Calculated properties

[DFT-HSE06] Zn7CoTe8 in P-4m2: bandgap calculated with spin–orbit coupling (SOC) = 1.86 eV
[DFT-r2SCAN] Be2Ge5N8 in Pmn21: cell volume per atom = 10.5 Å^3/atom
[r2SCAN+rVV10] MoW3S8 in P-6m2: B0 = 60 GPa
[vdW-DF-cx] Bi8Te3 in R-3m: cell volume per atom = 34.2 Å^3/atom
[Boltzmann equation in PET-MAD, on a structure that the potential relaxed and DFT didn't] MoTiKCsN4 in P213, temperature: 300: average lattice thermal conductivity at 300 K from the Boltzmann transport equation with a machine-learned potential = 1.55 W/m·K, MLIP-BTE lattice thermal conductivity κL in the best-conducting direction at 300 K = 1.55 W/m·K, lattice thermal conductivity along the least conductive direction at 300 K (BTE, machine-learned potential) = 1.55 W/m·K, κph anisotropy ratio (max/min, 300 K, MLFF + BTE) = 1.00, average isotopically pure lattice thermal conductivity at 300 K (BTE, machine-learning potential) = 1.55 W/m·K, MLIP-BTE average phonon linewidth normalized by frequency at 300 K = 4.43 %
[Boltzmann equation in r2SCAN] ScTi(BO3)2 in P2/c, temperature: 300, grain: 20: mean relative phonon linewidth at 300 K (BTE, r2SCAN) = 1.11 %, relative coherence contribution to the lattice thermal conductivity at 300 K (BTE, r2SCAN) = 4.90 %
[DFT-r2SCAN] GaHf4Ge3Te4 in P-42m: theoretical density = 8.85 g/cc, decomposition energy ΔEd (compound minus competing phases) = 17 meV per atom, E_coh = 4.82 eV per atom, D(EF) = 0.27 per eV per atom
[HSE06+D3] CdAg2SiTe4 in Pc: cell volume per atom = 29.9 Å^3/atom
[DFT-HSE06] W2Hf2Ba5O15 in P-3m1: calculated smallest direct gap = 4.64 eV
[DFT-r2SCAN] RaGeO3 in P212121: heat of formation = -2.43 eV per atom
[DFT-r2SCAN] Mg10N in P-3m1: B0 = 46 GPa
[DFT-r2SCAN] Bi2Au2Cu4Pd2MgCa in Cm: net spin moment = 0.00 μB/atom
[DFT-r2SCAN] In6Cu2O5Br5 in Pmmn: cell volume per atom = 21.6 Å^3/atom
[DFT-r2SCAN] CaMgMnTi3O8 in R3m: cell volume per atom = 11.6 Å^3/atom
[Boltzmann equation in r2SCAN] C-type Sc2O3, temperature: 300: mean κ_lat at T = 300 K obtained by solving the phonon Boltzmann equation with r2SCAN force constants = 14.16 W/m·K, lattice thermal conductivity along the least conductive direction at 300 K (r2SCAN) = 14.2 W/m·K, r2SCAN Boltzmann-transport lattice thermal conductivity anisotropy (highest/lowest direction) at 300 K = 1.00, mean relative phonon linewidth at 300 K (BTE, r2SCAN) = 1.20 %, relative coherence contribution to the lattice thermal conductivity at 300 K (BTE, r2SCAN) = 9.00 % [experiment: thermal conductivity = 18 W/(m K) (cubic)]
[DFT-HSE06] CsKS in F-43m: calculated smallest direct gap = 3.82 eV
[DFT-r2SCAN] BeP2N4 in R-3: net spin moment = 0.00 μB/atom
[r2SCAN+rVV10] CdLu2S4 thiospinel: net spin moment = 0.00 μB/atom
[DFT-r2SCAN] ZrYBaRb3Sb4 in P1: calculated Kane energy at the minimum direct band gap = 0.07 eV
[DFT (LDA)] NiCa4O3 in P4mm: B0 = 100 GPa
[DFT-r2SCAN] (0001) Ti11Cu4S24 surface in R-3: E_surf = 0.27 J m⁻²
[r2SCAN+D4] Ge2SeS in Pmc21: heat of formation = -0.25 eV per atom
[DFT-r2SCAN] FeNiB2 in Amm2: heat of formation = -0.26 eV per atom
[r2SCAN, quasi-harmonic to first order] orthorhombic AlGdO3: αV/3 at 300 K (r2SCAN) = 6.8 ×10⁻⁶ K⁻¹, r2SCAN average linear TEC in the range 300–1000 K = 8.5 ×10⁻⁶ K⁻¹, r2SCAN Grüneisen parameter γ at 300 K = 1.37, r2SCAN thermal pressure coefficient at 300 K = 4.01 MPa/K